First-principles data

In3Ga2AlP2As4 (No. 1) by DD-RSH-CAM → calculated bandgap 1.5 eV
TaVTi4Ga2 (No. 139), (001)-plane biaxial strain: +2% by PBEsol → calculated bandgap 0.0 eV